Calculated properties

* the gas-phase abstraction Si(CH3)3(N(CH3)2) + Br → Si(CH2)(CH3)2(N(CH3)2) + HBr: ωB97X-D3(BJ) length of the reacting C–H bond in the first reactant 1.10 Å, Mayer bond order of the first reactant's reacting carbon–hydrogen bond 0.92, reaction-centre C charge in the first reactant by Hirshfeld partitioning -0.24 e
* the transition state of the gas-phase abstraction SiH3N(CH3)2 + O → SiH3N(CH2)(CH3) + OH, triplet path: ωB97X-D3(BJ) breaking carbon–hydrogen bond distance 1.17 Å, Mayer bond order of the scissile carbon–hydrogen bond 0.80, length of the forming O–H bond 1.53 Å, Mayer bond index for the forming O-H bond 0.21
* the reactant complex of the gas-phase abstraction Ru(chd)(CO)3 + O → Ru(cyclo[CH2CHCHCHCHCH])(CO)3 + OH, triplet; chd: 1,3-cyclohexadiene: ωB97X-D3(BJ) C-H internuclear distance for the bond broken in going from reactants to products 1.10 Å, Mayer bond order of the C–H bond broken in the reaction 0.92, O-H internuclear distance for the bond formed in going from reactants to products 2.29 Å, Mayer bond index of the O-H bond that the reaction creates 0.00
* the reactant complex of the gas-phase abstraction Ga(C2H5)3 + F → Ga(C2H4)(C2H5)2 + HF, doublet: ωB97X-D3(BJ) C-H internuclear distance for the bond broken in going from reactants to products 1.10 Å, Mayer bond order of the C–H bond broken in the reaction 0.96, F-H internuclear distance for the bond formed in going from reactants to products 2.76 Å, Mayer bond index of the F-H bond that the reaction creates 0.00
* the gas-phase abstraction Rh(EtCp)(CO)2 + OH → Rh(cyclo[C(CH2CH2)CHCHCHCH])(CO)2 + H2O: ωB97X-D3(BJ) length of the reacting C–H bond in the first reactant 1.10 Å, Mayer bond order of the first reactant's reacting carbon–hydrogen bond 0.97, Rh Hirshfeld charge (first reactant) 0.21 e, reaction-centre C charge in the first reactant by Hirshfeld partitioning -0.12 e
* gas-phase abstraction reaction between Hf(N(CH3)2)4 and CH3 producing Hf(CH3NCH2)(N(CH3)2)3 plus CH4: ωB97X-D3(BJ) length of the reacting C–H bond in the first reactant 1.10 Å, Mayer bond order of the first reactant's reacting carbon–hydrogen bond 0.95, Hf Hirshfeld charge (first reactant) 0.70 e, reaction-centre C charge in the first reactant by Hirshfeld partitioning -0.07 e
* the reactant complex of the gas-phase abstraction Cu(dmap)2 + OH → Cu(CH3N(CH3)CH2C(CH3)O)(dmap) + H2O, singlet; dmap: 1-dimethylamino-2-propoxide: ωB97X-D3(BJ) C-H internuclear distance for the bond broken in going from reactants to products 1.11 Å, Mayer bond order of the C–H bond broken in the reaction 0.90, O-H internuclear distance for the bond formed in going from reactants to products 2.33 Å, Mayer bond index of the O-H bond that the reaction creates 0.00
* entrance complex for the Al(C2H4)(C2H5)2 + H2 abstraction channel of the gas-phase H + Al(C2H5)3 reaction, S = 1/2: ωB97X-D3(BJ) C-H internuclear distance for the bond broken in going from reactants to products 1.10 Å, Mayer bond order of the C–H bond broken in the reaction 0.96, internuclear distance R(H–H) of the bond created by the reaction 2.83 Å, H–H Mayer bond order (bond formed in the reaction) 0.00
* the transition state of the gas-phase abstraction Co(EtCp)2 + OH → Co(cyclo[C(CHCH3)CHCHCHCH])(EtCp) + H2O, triplet path: ωB97X-D3(BJ) breaking carbon–hydrogen bond distance 1.34 Å, Mayer bond order of the scissile carbon–hydrogen bond 0.52, length of the forming O–H bond 1.27 Å, Mayer bond index for the forming O-H bond 0.38
* intermediate of the gas-phase oxidative addition MoHCp(CO)2 + CH4 → MoH2(CH3)Cp(CO)2, off-path singlet with both the original and the newly formed bonds: ωB97X-D3(BJ) C-H internuclear distance for the bond broken in going from reactants to products 1.12 Å, Mayer bond order of the C–H bond broken in the reaction 0.85, Mo-C internuclear distance for the bond formed in going from reactants to products 2.68 Å, Mayer bond index of the Mo-C bond that the reaction creates 0.23, Mo-H internuclear distance for the bond formed in going from reactants to products 2.10 Å, Mayer bond index of the Mo-H bond that the reaction creates 0.11
* transition state for the abstraction channel leading to Ta(CH2)(CH3)2Cl2 + NH3 in the gas-phase reaction of Ta(CH3)3Cl2 with NH2, on the doublet potential energy surface: ωB97X-D3(BJ) breaking carbon–hydrogen bond distance 1.30 Å, Mayer bond order of the scissile carbon–hydrogen bond 0.53, length of the forming N–H bond 1.43 Å, Mayer bond index for the forming N-H bond 0.35
* transition state for the abstraction channel leading to B(CH2)(CH3)2 + NH3 in the gas-phase reaction of B(CH3)3 with NH2, on the doublet potential energy surface: ωB97X-D3(BJ) breaking carbon–hydrogen bond distance 1.28 Å, Mayer bond order of the scissile carbon–hydrogen bond 0.60, length of the forming N–H bond 1.34 Å, Mayer bond index for the forming N-H bond 0.45
* the reactant complex of the gas-phase abstraction Rh(MeCp)(chd) + CH3 → Rh(cyclo[CH2CHCHCHCHCH])(MeCp) + CH4, doublet; chd: 1,3-cyclohexadiene: ωB97X-D3(BJ) C-H internuclear distance for the bond broken in going from reactants to products 1.10 Å, Mayer bond order of the C–H bond broken in the reaction 0.93, C-H internuclear distance for the bond formed in going from reactants to products 2.80 Å, Mayer bond index of the C-H bond that the reaction creates 0.00